First-principles data

HSE06 gives V_O with added H near the a-HfO2/a-In2O3 interface (in the amorphous In2O3, 0.6 Å away from interface 1) (remark: one site in one model; shallow levels aren't counted; the passivant doesn't stay bonded at the defect; includes a wider rearrangement of the stack) a thermodynamically stable charge state for all Fermi levels in the gap of amorphous In2O3 of 3 e.